First-principles data

compound & symmetry & system & theory & remark & result \\
\hline
clean monoclinic HfO$_{2}$(-111) slab & - & surface Hf atom (bonded to 6 O, and to F of the adsorbate; 0.9 Å below the adsorbate-free surface's top heavy atom; one of 2 alike) beside intact adsorbed octafluorocyclobutane, surface coverage 0.76 nm⁻² & r2SCAN on r2SCAN+rVV10 geometries & - & Bader charge on Hf in the ground state 2.63 e; Bader atomic charge q(Hf) in the core-hole final state, hole charge counted 2.77 e; full span of initial-state Hf 4f7/2 XPS shifts within the set of like atoms (highest − lowest) 0.25 eV \\
SiO$_{2}$(101) (α-cristobalite, single SiOH: 4.9 nm⁻²) & - & Hf atom (in CHCl2HfO2; bonded to 2 O and 2 Cl, and to 2 O of the surface) of the adsorbed product of the step O-HfCl3* + HCOOH → O-HfCl2(O2CH)* + HCl (earlier: HfCl4 binds at O-H and loses Cl as HCl), surface coverage 0.61 nm⁻² & r2SCAN on r2SCAN+rVV10 geometries & the product may have lower forms & Bader charge on Hf in the ground state 2.55 e; Bader atomic charge q(Hf) in the core-hole final state, hole charge counted 2.64 e; Bader electrons gained by the adsorbate upon core-hole creation (overestimates the charge transfer) 0.30 \\
ordered Hf$_{0.5}$Zr$_{0.5}$O$_{2}$ & Pc & nitrogen-on-oxygen substitution adjacent to a gallium-on-hafnium substitution (NO–GaHf), polar orthorhombic phase, alternating Hf/Zr (001) layers, charge state -2, O site coordinated by 2 Hf (2.12–2.24 Å) and 2 Zr (2.15–2.26 Å) & r2SCAN & - & net atomic charge from Bader analysis for one Hf atom 2.8 Å from the center of the defect 2.63 e; net atomic charge from Bader analysis for one Zr atom 2.8 Å from the center of the defect 2.62 e; net atomic charge from Bader analysis for one O atom 2.9 Å from the center of the defect -1.33 e; net atomic charge from Bader analysis for one O atom 3.0 Å from the center of the defect -1.32 e; net atomic charge from Bader analysis for one O atom 3.3 Å from the center of the defect -1.35 e; net atomic charge from Bader analysis for one O atom 3.4 Å from the center of the defect -1.33 e \\